| Crystal | Space group | System | Method | Remark | Result |
|---|---|---|---|---|---|
| cubic BAs | F-43m | interstitial Ta, charge +1 | r²SCAN | - | Ta–As distance (4th to 6th nearest As atoms) 2.65 Å; Ta–As stretching force constant for the 4th to 6th nearest As atoms 7.8 eV/Å² |
| amorphous SiO2 with 4.1 OH per nm² | - | band of the symmetric Si-Cl stretch of Cl bonded to Si (mixed with the skeletal bend at Si bonded to C, two Cl and O; one mode per cell) at the reacting site after the step O-H* + Si(nPr)Cl3 → O-Si(nPr)Cl2* + HCl, 1.5 nm² cell | r²SCAN+rVV10 | one small patch, and a learned potential made the glass; the product may have lower forms | bond length averaged over the stretching bonds 2.054 Å; Cartesian force constant of the bonded pair projected onto the bond axis 13.8 eV/Å² |
| H⁻ + TeBr⁺ ion-pair channel of gas-phase TeHBr under electron impact | - | - | r²SCAN-D4//ωB97X-D3(BJ) | not checked against measurements | 0 K thermochemical limit for the reaction 10.40 eV |
| BH3 adsorbed on bare W(110) | - | coverage 0.88 per nm², intact | r²SCAN+rVV10 | this method missed its lab check | E_ads (vs. ½ B2H6) -2.36 eV |
| amorphous multicomponent oxide with In, Ga and Zn cations in a mole ratio of 1:3:2 | - | Ga atom (bonded to 4 O at 1.79 to 1.93 Å), defect-free, melt-quenched sample 3 | r²SCAN with semicore states | such values missed their lab check; a learned potential made the glass | ⁷¹Ga quadrupolar coupling constant C_Q -24.0 MHz |
| B-tantalum(V) oxide | C2/c | substitutional rhodium on the tantalum site | r²SCAN with HSE06 band edges | less sure for a partly filled d or f shell; the host's gap is unsure | transition level ε(1+/0) measured from the VBM 1.31 eV; transition level ε(1+/0) measured down from the CBM 3.43 eV; transition level ε(0/1−) measured from the VBM 1.86 eV; transition level ε(0/1−) measured down from the CBM 2.88 eV; transition level ε(1−/2−) measured from the VBM 2.16 eV; transition level ε(1−/2−) measured down from the CBM 2.58 eV |
| Cu2O(100) with bridging OH at an areal density of 5.6/nm², standing in for copper's native oxide | - | reaction [C4H9S]* + Ru(tmm)(CO)3 → [C4H9S]Ru(tmm)(CO)2* + CO (Ru(tmm)(CO)3 = tricarbonyl(trimethylenemethane)ruthenium) at a full inhibitor layer of butanethiol (bound by BuSH + OH* → C4H9S* + H2O; 5.6 per nm²), A = 1.43 nm², P = 10 Pa | transition-state theory on r²SCAN+rVV10 | not checked against measurements; from a constrained structure, not a true saddle; the final products' energy is unknown; with estimated vibrations | log10 of the site-normalized net reaction rate in s⁻¹ at 150 °C, with competing channels neglected -68.3; log10 of the site-normalized net reaction rate in s⁻¹ at 250 °C, with competing channels neglected -55.4; log10 of the site-normalized net reaction rate in s⁻¹ at 350 °C, with competing channels neglected -46.6 |
| indium zinc oxide (amorphous, 2 In per 1 Zn) | - | O atom (bonded to 2 In and 1 Zn; to 3 In and 1 Zn without the defect; 1.66 Å from the defect) at interstitial H (charge -1; as a hydroxyl; nearest metals In at 2.5 Å, Zn at 2.6 Å, In at 2.7 Å, In at 2.9 Å and In at 2.9 Å) | HSE06 on r²SCAN geometries | such values missed their lab check; a learned potential made the glass; it may ionize in a larger cell; metals trap two of the electrons, and in HSE06 such forms are almost never as stable as charge +1; includes a lasting rearrangement of the glass | C_Q(¹⁷O) -4.35 MHz |
| the aqueous equilibrium [TaO(C2H4NO2)(OH)2(H2O)] + C2H5NO2 ⇌ [TaO(C2H4NO2)2(OH)(H2O)] + H2O | - | ligand, in any protonation state: glycinate | r²SCAN-D4/SMD//B3LYP-D4 with no outer waters | not checked against measurements, and ωB97M-V/SMD's mean absolute error on binding constants is 8.1 log units | log10(K_eq) at T = 25 °C 1.2 |
| Nb(CH3O)5 + Si2H6 → NbH(CH3O)4 + CH3OSiH2SiH3 (gas-phase ligand exchange) | - | - | transition-state theory with Eckart tunneling on PW6B95-D3(BJ)//ωB97X-D3(BJ) | not checked against measurements | log10 k_HPL at 100 °C (k in cm³/molecule/s) -19.2; log10 k_HPL at 200 °C (k in cm³/molecule/s) -18.5; log10 k_HPL at 300 °C (k in cm³/molecule/s) -18.0; log10 k_HPL at 400 °C (k in cm³/molecule/s) -17.6 |
| a-HfO2 (6.7 OH/nm²) | - | (cyclopentadienyl)tris(dimethylamido)hafnium adsorbed on a full inhibitor layer of iodoethane (bound by EtI → C2H5* + I*; 1.7 per nm²), less one molecule per cell,, in-plane cell area 1.19 nm² | HSE06-D3(BJ)//r²SCAN+rVV10 | not checked against measurements; one patch of a glass that a learned potential made | adsorption energy for molecular (undissociated) adsorption, negative if favorable -1.62 eV |
| gas-phase ion-pair formation e⁻ + MgH(iPr) → MgH⁻ + iPr⁺ + e⁻ | - | - | ωB97M-V//ωB97X-D3(BJ) | not checked against measurements | 0 K thermochemical limit for the reaction 8.62 eV |
| gas-phase reaction GaMe2(NEtMe) → GaHMe2 + MeN=CHMe | - | - | transition-state theory on CCSD(T)//PBE0-D3(BJ) | not checked against measurements | log10 of the high-pressure-limit unimolecular rate constant k∞ in s⁻¹ at 200 °C -4.3; log10 of the high-pressure-limit unimolecular rate constant k∞ in s⁻¹ at 300 °C -1.3; log10 of the high-pressure-limit unimolecular rate constant k∞ in s⁻¹ at 400 °C 0.9 |
| an intermediate of the gas-phase oxidative addition Ru(cymene) + H2 → RuH2(cymene) | - | triplet, with both the old and the new bonds; cymene: p-cymene | ωB97X-D3(BJ) (ωB97X-V for some structures) | - | molar entropy at 298 K and 1 bar referenced to the isolated reactants -108.5 J/(mol K) |
| H-passivated Si(100)-2×1 with each dimer atom bonded to one H | - | (2,4-dimethylpentadienyl)(ethylcyclopentadienyl)ruthenium adsorbed, A = 1.18 nm², P = 10 Pa | transition-state theory on ωB97M-V//r²SCAN+rVV10 | not checked against measurements; crowded by its periodic images | log10 of the equilibrium fractional coverage by the intact molecule at 250 °C, ignoring reactions -7.1 |
| gas-phase reaction e + SrO → O⁺ + Sr + 2e | - | - | ωB97M-V//ωB97X-D3(BJ) | not checked against measurements | 0 K thermochemical limit for the reaction 17.79 eV |
| (100) face of β-ZrF4 | - | reaction Zr(dmae)* + F* + Hdmae(g) → Zr(dmae)2* + HF(g) (dmae = 2-dimethylaminoethoxide) at a top Zr atom (originally bonded to 6 F), 1.54 nm² slab cell | ωB97M-V//r²SCAN+rVV10 | not checked against measurements; a state may be metastable | reaction energy ΔE for taking up the ligand 0.08 eV |
| CH2C(N)N(ads) → CH2CN(ads) + N(ads) on NiSi(111) with mixed Ni/Si termination | - | - | optB88-vdW//rev-vdW-DF2 | the same calculation in rev-vdW-DF2 missed its lab check | transition-state energy relative to the adsorbed reactant 1.36 eV |
| F dopant on the N sublattice at the (10-10)-plane 180° domain wall in wurtzite GaN | - | zigzag-type IDB*, defect charge state +2, defect coverage of one per 99 Å² of wall, planar wall displacement | LDA on r²SCAN+rVV10 geometries | not checked against measurements; uncorrected for its images' field, which can attract the wall | easier-direction activation barrier for a domain-wall step across the defect 2.791 eV; activation energy for the domain wall to step through the defect (harder direction) 3.368 eV; overall energy barrier for the domain wall to pass the defect, easier direction 3.833 eV; overall barrier to wall passage through the defect, higher-barrier direction 3.874 eV |
| Mo(110) surface covered by half a monolayer of oxygen on triply coordinated sites in a (2×1) pattern | - | reaction Hf(NMe2)4 → C8H23HfN4* + H* (by C-H scission, with the H going to the surface's O; Hf(NMe2)4 = tetrakis(dimethylamido)hafnium), in-plane cell area 1.12 nm² | r²SCAN+rVV10 | other bonds change too | r(H–O) for the bond formed, product structure 0.96 Å |
| decomposition of surface-bound CH3NH to surface-bound CH3 and NH on silicon-terminated NbSi2(10-12) | - | - | rev-vdW-DF2 | this method missed its lab check; the surface itself rearranges | transition-state energy relative to the adsorbed reactant 2.21 eV |
| an isolated pair of neutral F and Bi atoms | - | lowest electronic state found, the interaction energy over the bare nuclei's repulsion | scalar-relativistic r²SCAN | not checked against measurements | screening function χ at an internuclear separation of 0.25 Å 0.169; screening function χ at an internuclear separation of 0.3 Å 0.131; screening function χ at an internuclear separation of 0.35 Å 0.103; screening function χ at an internuclear separation of 0.4 Å 0.0828; screening function χ at an internuclear separation of 0.45 Å 0.0672; screening function χ at an internuclear separation of 0.5 Å 0.0548 |
| zincblende indium(III) arsenide | - | substitutional aluminum on the indium site, neutral charge state | PBEsol (partly with r²SCAN force constants) + T-matrix | not checked against measurements; the host's gap nearly or wholly closes in this functional | resonance frequency for phonon scattering 2.3 THz |
| bare TiN(100) | - | inhibitor layer of trimethoxy(phenyl)silane (bound by SiPh(OMe)3 → SiC8H11O2* + CH3O*), 1.78 nm² cell | r²SCAN+rVV10 | this method missed its lab check on layers' densities and losses; the full layer's count is a toss-up | ΔE_rxn per added molecule, 0.6 → 1.1 nm⁻² -2.18 eV; ΔE_rxn per added molecule, 1.1 → 1.7 nm⁻² -1.69 eV |
| one Cl atom filling a single Al vacancy 2.1 Å beneath the Al/Co-terminated (110) facet of CoAl | - | - | r²SCAN+rVV10 on rescaled rev-vdW-DF2 geometries | the same calculation in rev-vdW-DF2 missed its lab check on pure metals; the slab may have a lower magnetic state | reaction energy for substituting Cl for Al, consuming HCl(g) and yielding ½ H2(g) and Al(s) 5.10 eV; E_segr from a like site at 4.1 Å depth to this site (negative if exothermic) -1.04 eV |
| hexagonal Al3Ni2Y | P6/mmm | structure optimized with r2SCAN | LAK + Boltzmann transport with a constant relaxation time | the same calculation in r2SCAN missed its lab check on Hall coefficients for a constant mean free path; the mean Hall coefficient's sign depends on the scattering that is assumed | ordinary R_H at 295 K (H ∥ a, low-field limit, negative if electron-like) 3.34 ×10⁻¹⁰ m³/C; weak-field ordinary Hall constant at 295 K for a c-axis field (positive if hole-like) -2.49 ×10⁻¹⁰ m³/C; 295 K ordinary Hall coeff. (low field, avg. over directions, − for electrons, + for holes) 1.39 ×10⁻¹⁰ m³/C |
| bare MgO(100) slab | - | etch step CF3I(g) → CF3 (on 2 Mg and 1 O) + I (on 2 Mg) (CF3I breaking its C-I bond), A_cell = 1.41 nm² | r²SCAN+rVV10 | - | barrier ZPE correction (referenced to the adsorbed initial state) -0.04 eV; zero-point energy correction to the TS energy with respect to the isolated reactants -0.03 eV; ΔE_ZPE of adsorption into the pre-reaction state 0.01 eV; ΔE_ZPE for forming the product from the separated reactants 0.05 eV |
| fluorinated bixbyite In2O3(111), with 3.4 F per nm² | - | reaction In* + 3 F* + 2 Hacac(g) → In vacancy + InF(acac)2(g) + 2 HF(g) at a top In atom (originally bonded to 3 O and 3 F), 1.78 nm² cell | RPBE//r²SCAN+rVV10 | r2SCAN+rVV10 missed its lab check on which materials etch | energy of the overall reaction per atom removed 3.19 eV |
| two-atom system of uncharged V and Zr in free space | - | unrestricted formalism, lowest electronic state obtained | scalar-relativistic PBE0 | unlike r2SCAN's | net number of unpaired spins at a separation of 1.5 Å 3; net number of unpaired spins at a separation of 1.6 Å 3 |
| O vacancy with added 2 H near the interface of amorphous HfO2 on monolayer WSe2 | - | distance from interface 1 into the amorphous HfO2: 2.0 Å | r²SCAN+rVV10 | one site in one model; the defect moves or rebonds away from this site; includes a wider rearrangement of the stack; a lower structure may be missing; the passivant doesn't stay bonded at the defect; a nearby site is lower; a lower state of another sort isn't counted; an unsure charge correction; not checked against measurements | binding energy (positive if bound) relative to 2 separate atoms of interstitial H 5.3 Å into the amorphous HfO2 (Fermi level at the VBM of monolayer WSe2) 0.44 eV |
| rutile TiO2 with 2 Al for Ti and 1 O vacancy in 16 formula units | - | lowest arrangement found, (001) film at 0% biaxial strain, space group Fmm2, the ideal rutile cell's axes a ≤ b | LDA | the same calculation in PBEsol on the r2SCAN+rVV10 structure missed its lab check | optical dielectric constant ε_opt (E ∥ a) 6.27; ε^∞_bb 6.27; high-frequency dielectric constant along c 7.71 |
| interfacial P in the coincidence cell of Cu(111) on Ta-terminated trigonal Ta2N(0001) | - | substitutional at the most loosely packed Cu site, 0.72 nm² per solute, 13:9 supercell matching, rotation 13.9°, in-plane strain in Ta2N of -1.2% and -1.2% | r²SCAN | not checked against measurements; an idealized interface, with no sites tried inside the Ta2N | ΔE_seg (bulk Cu substitutional reference, negative = exothermic segregation) -0.54 eV |